[r²SCAN] ScNbO4 (C2/m) (remark: doubtful: two programs disagree under PBEsol): shortest distance from Nb to another atom = 1.807 Å